Simulation summary

rev-vdW-DF2 gives MgLa2Zn3 [P4/mmm, tetragonal] a density of states within about 0.2 eV of the Fermi level of 0.790 states/eV per atom. BEEF-vdW predicts that AuAgSn4 [I-4m2, tetragonal] has a density of states within about 0.2 eV of the Fermi level of 0.523 states/eV per atom. PBEsol predicts that Hf3NbC2N2 [R3m, rhombohedral] (at the lattice parameters of Ti3NbC2N2) has a density of states within about 0.2 eV of the Fermi level of 0.239 states/eV per atom. PBEsol predicts that Mg4Pt2GaPb [P-6m2, hexagonal] has a density of states within about 0.2 eV of the Fermi level of 0.212 states/eV per atom.